crystal; space group; case; functional; remark; result
(001) Li₅NBr₂ surface; Immm; Br termination above 2 Li, from the bulk band edges; DFT-HSE06; -; electron affinity (EA) 2.0 eV
(100) L21 Ru₂CrSn surface; -; a half-occupied layer of Ru termination above CrSn; DFT-r2SCAN; -; local magnetic moment of the topmost Cr atoms 2.55 Bohr magnetons
BiVO4; Pbcn; Pb on Bi's site; r2SCAN with HSE06 band edges; -; "(+/−) level relative to the valence band maximum 0.95 eV; (+/−) level's depth below the conduction band minimum 2.79 eV"
AlTaO4; C2/m; N on O's site, site 4i at 0.36 0 0.3; r2SCAN with HSE06 band edges; further charges may be stable; "unpaired-spin count for q = 0 1; unpaired-spin count for q = -1 0.00"
La3MgBi5; P63/mcm; (10-11) surface, ending in half a plane of LaBi over Bi; r2SCAN+rVV10; -; "outward displacement of the outermost Bi atoms relative to the slab centre 0.10 Å; outward displacement of the outermost La atoms relative to the slab centre -0.26 Å"
TaVMn; Cmcm; neutral V vacancy, V-rich; DFT-r2SCAN; ends as Mn on V's site beside a vacancy of Mn; unrelaxed E_form 3.85 eV
(100) Sr₂Ti₆O₁₃ surface; C2/m; a half-occupied layer of O termination above Sr, from the bulk band edges; DFT-HSE06; -; electron affinity (EA) 2.2 eV
(110) cubic SrTiO₃ surface; Pm3̄m; a half-occupied layer of O termination above SrTiO; DFT-r2SCAN; -; direction-averaged surface stress (tensile positive) 0.2 N/m
CaSb10O10S6; C2/c; Eu on Ca's site, in the growth that favours it most; r2SCAN with HSE06 band edges; The perfect crystal gains by a distortion that a defect or a carrier set off in another calculation, so it is probably unstable at 0 K, and these numbers are for the undistorted form; "E_f(q = +1, E_F = E_VBM) -1.29 eV; E_f(q = 0, E_F = E_VBM) -0.02 eV; E_f(q = -1, E_F = E_VBM) 2.11 eV"
(201̄) Cu₂In₂SiS₆ surface; Cc; a half-occupied layer of S termination above S, from the bulk band edges; DFT-r2SCAN; -; valence band maximum below the vacuum level 5.8 eV
defect chalcopyrite HgAl₂Se₄; I4̄; vacancy on the Se sublattice; r2SCAN with HSE06 band edges; -; full width at half maximum of the emission band at 300 K for hole capture at charge -1 0.38 eV
(110) Cu₂InO₄ surface; I4₁/a; O termination above 2 Cu, from the bulk band edges; DFT-HSE06; -; electron affinity (EA) 5.8 eV